Computed values

[HISS] CaNi2Ga (P6_3/mmc), (10-10) facet, 7.1 Å film: computed E_gap = 0.0 eV
[DFT (LDA)] ZrIrCu (Cmcm), (100) facet, 4.2 Å film: computed E_gap = 0.0 eV
[DFT (r2SCAN)] Sn2Ag3AuIn2Bi2 (P3m1): computed E_gap = 0.0 eV
[r²SCAN+SOC] HfZn8 (I4/mmm): computed E_gap = 0.0 eV
[TM] BaSrSI2 (P1): computed E_gap = 2.9 eV
[hybrid DFT (HSE06)] ZrCu3 (P6_3/mmc), (10-10) facet, 9.7 Å film: computed E_gap = 0.0 eV
[hybrid DFT (HSE06)] La5In3 (I4/mcm), (101) facet, 13.8 Å film: computed E_gap = 0.0 eV
[DFT (r2SCAN)] LaPtAs, (110) thin film, about 7 Å thick (on the ordered crystal's own axes): computed E_gap = 0.2 eV